Computed values

GaN, Cd substituting for Ga adjacent to Fe substituting for Ga (CdGa–FeGa), charge 0, spin 2, about C1 symmetry, nucleus: Ga with 4 N at 1.93 to 1.98 Å, 3.18 Å from the atom with the most spin by HSE06 (remark: the isotropic part lacks core polarization) -> principal ⁶⁹Ga hyperfine value (smallest in size) 10.8 MHz, principal ⁶⁹Ga hyperfine value (middle in size) 11.3 MHz, principal ⁶⁹Ga hyperfine value (largest in size) 15.4 MHz